First-principles data

crystal  symmetry  functional  remark  result
CoK$_{2}$O$_{2}$F  P-3m1  BEEF-vdW  doubtful  hole mass (harmonic mean over directions) 7.965 m_e
In4BrCl3  Cm  r2SCAN  -  hole mass (harmonic mean over directions) 0.404 m_e; highest zone-centre vibration of the computed cell 140.4 cm⁻¹; energy of mixing from InCl and InBr in the Cmcm structure 4.182 meV/atom
Sn$_{3}$Rh$_{2}$IrMn$_{3}$Ti$_{3}$  Imm2  TM  doubtful: the cell isn't fully relaxed  hole mass (harmonic mean over directions) 0.319 m_e; energy of mixing from TiMnRhSn and TiMnIrSn in the F-43m structure -0.566 meV/atom
AgIn5S8  P-42m  PBEsol  -  hole mass (harmonic mean over directions) 1.177 m_e; shear modulus (Hill average) 15.26 GPa; Young's modulus (Hill average) 39.01 GPa; elastic constant C11 45.44 GPa; elastic constant C12 31.79 GPa
SnSr$_{3}$Li$_{4}$GeN$_{6}$  Cm  LDA  -  hole mass (harmonic mean over directions) 0.989 m_e
Sn$_{3}$SrO$_{4}$  P-62c  AK13  -  hole mass (harmonic mean over directions) 0.989 m_e
CsNbO$_{3}$ (cesium metaniobate)  P4mm  AM05  doubtful  hole mass (harmonic mean over directions) 1.619 m_e
Bi$_{2}$CaSrF$_{10}$  C2  r2SCAN  -  hole mass (harmonic mean over directions) 2.235 m_e; highest zone-centre vibration of the computed cell 431.1 cm⁻¹